{"formula": "the reaction IrCl(CO)3* → IrCl(CO)2* + CO* on Ir(111) precovered with 5.8 CH3 per nm²", "case": "1.03 nm² cell", "xc": "harmonic transition-state theory on optB88-vdW//rev-vdW-DF2", "remark": "the same calculation in rev-vdW-DF2 missed its lab check on clean surfaces' barriers; the saddle has no imaginary mode on a rigid slab; the layer rearranges into a higher form than its reference, and a lower one may exist; may be too fast, as any rise to the separated fragments isn't counted", "decadic logarithm of the reactive sticking coefficient at 300 °C in the absence of blocking by the layer": 0.0}
{"formula": "reaction Ru(C6H6)(chd)* → Ru(C6H6)* + chd* on Ru(0001) precovered with 7.5 CO per nm²", "case": "1.59 nm² cell, chd: 1,3-cyclohexadiene", "xc": "harmonic transition-state theory on RPBE//rev-vdW-DF2", "remark": "the barrier may be too high, as the path starts above the reactants' lowest state; the path may rise further; any barrier to entering the layer is left out; only an estimate, as no saddle converged; may be too fast, as any rise to the separated fragments isn't counted", "decadic logarithm of the reactive sticking coefficient at 300 °C in the absence of blocking by the layer": -40.9}
{"formula": "CH3CH2OH* → CH3CHOH* + H* on Mo(110) precovered with 3.6 PF3/nm²", "case": "simulation cell of 1.12 nm² in the surface plane", "xc": "harmonic transition-state theory on r2SCAN+rVV10//rev-vdW-DF2", "remark": "the same calculation in rev-vdW-DF2 missed its lab check on clean surfaces' barriers; any barrier to entering the layer is left out", "decadic logarithm of the reactive sticking coefficient at 300 °C in the absence of blocking by the layer": 0.0}
{"formula": "reaction Co(tmeda)Cl2* → Co(CH3N(CH3)CH2CHN(CH3)CH3)Cl2* + H* on Si-terminated CoSi2(111) precovered with 6.1 Co per nm²", "case": "1.49 nm² cell, tmeda: tetramethylethylenediamine", "xc": "harmonic transition-state theory on RPBE//rev-vdW-DF2", "remark": "the barrier may be too high, as the path starts above the reactants' lowest state; may be too fast, as any rise to the separated fragments isn't counted", "base-10 logarithm of the reactive sticking coefficient at 300 °C": -17.8}
{"formula": "the reaction CH3CH(CH3)OH* → CH3CH(CH3)O* + H* on Rh(111) precovered with 1.9 acac per nm²", "case": "1.57 nm² cell, acac: acetylacetonate", "xc": "harmonic transition-state theory on optB88-vdW//rev-vdW-DF2", "remark": "the same calculation in rev-vdW-DF2 missed its lab check on clean surfaces' barriers; the barrier may be too high, as the path starts above the reactants' lowest state; any barrier to entering the layer is left out; may be too fast, as any rise to the separated fragments isn't counted", "decadic logarithm of the reactive sticking coefficient at 300 °C in the absence of blocking by the layer": -2.4}
{"formula": "AlH(CH3)2* dissociation to AlH(CH3)* and CH3* on the Al-terminated Al3Ti(110) surface at a precoverage of 15.0 F nm⁻²", "case": "simulation cell of 1.4 nm² in the surface plane", "xc": "harmonic transition-state theory on optB88-vdW//rev-vdW-DF2", "remark": "the same calculation in rev-vdW-DF2 missed its lab check on clean surfaces' barriers; the layer has a lower arrangement that the search missed; the barrier may be too high, as the path starts above the reactants' lowest state; the saddle has no imaginary mode on a rigid slab; the surface itself rearranges; the layer rearranges into a higher form than its reference, and a lower one may exist; may include a further rebuilding of the surface; the saddle is mainly another motion than the bond's breaking", "decadic logarithm of the reactive sticking coefficient at 300 °C in the absence of blocking by the layer": -11.4}
{"formula": "the reaction WO2* → WO* + O* on Si-terminated tetragonal WSi2(112) precovered with 12.1 O per nm²", "case": "1.24 nm² cell", "xc": "harmonic transition-state theory on optB88-vdW//rev-vdW-DF2", "remark": "the same calculation in rev-vdW-DF2 missed its lab check on clean surfaces' barriers; the surface itself rearranges; the layer rearranges into a higher form than its reference, and a lower one may exist; may include a further rebuilding of the surface; any barrier to entering the layer is left out; no saddle, and the path may rise further", "decadic logarithm of the reactive sticking coefficient at 300 °C in the absence of blocking by the layer": 0.0}
{"formula": "SiH3N(CH3)2* dissociation to N(CH3)2* and SiH3* on the Si-terminated Mo3Si(110) surface at a precoverage of 16.3 O nm⁻²", "case": "simulation cell of 1.35 nm² in the surface plane", "xc": "harmonic transition-state theory on optB88-vdW//rev-vdW-DF2", "remark": "the same calculation in rev-vdW-DF2 missed its lab check on clean surfaces' barriers; the barrier may be too high, as the path starts above the reactants' lowest state; the surface itself rearranges; counts from the reactant's rearranged layer; the top may be too high, as its layer is in a higher form than the reactant's; the search may have missed a lower arrangement of the layer; may include a further rebuilding of the surface; any barrier to entering the layer is left out; may be too fast, as any rise to the separated fragments isn't counted", "decadic logarithm of the reactive sticking coefficient at 300 °C in the absence of blocking by the layer": -6.4}
{"formula": "reaction Co(iPr-dad)2* → Co(iPr-dad)* + iPr-dad* on Co/Si-terminated CoSi(100) precovered with 20.5 Co per nm²", "case": "1.56 nm² cell, iPr-dad: 1,4-diisopropyl-1,4-diazabutadiene", "xc": "harmonic transition-state theory on RPBE//rev-vdW-DF2", "remark": "the barrier may be far too high, as the path may not begin at the reactant's lowest pose; the surface itself rearranges; may include the slab's own magnetism; DFT didn't follow the whole path; may be too fast, as any rise to the separated fragments isn't counted", "base-10 logarithm of the reactive sticking coefficient at 300 °C": -27.5}
{"formula": "SiCl4(ads) → SiCl3(ads) + Cl(ads) on Me-amd-precovered (1.9 nm⁻²) Ni/Si-terminated NiSi(111)", "case": "1.54 nm² cell, Me-amd: N,N'-dimethylacetamidinate", "xc": "harmonic transition-state theory on RPBE//rev-vdW-DF2", "remark": "the search may have missed a lower arrangement of the layer; the saddle is mainly another motion than the bond's breaking; may be too fast, as any rise to the separated fragments isn't counted", "decadic logarithm of the reactive sticking coefficient at 300 °C in the absence of blocking by the layer": -14.1}
{"formula": "Rh(CH2CHCH2)(CO)2(ads) → Rh(CH2CHCH)(CO)2(ads) + H(ads) on RhSi(011) (MnP structure, b < a < c), Si termination, Si precoverage 12.6 nm⁻²", "case": "simulation cell of 1.58 nm² in the surface plane", "xc": "harmonic transition-state theory on optB88-vdW//rev-vdW-DF2", "remark": "the same calculation in rev-vdW-DF2 missed its lab check on clean surfaces' barriers; the surface itself rearranges; the search may have missed a lower arrangement of the layer; may be too fast, as any rise to the separated fragments isn't counted", "base-10 logarithm of the reactive sticking coefficient at 300 °C": 0.0}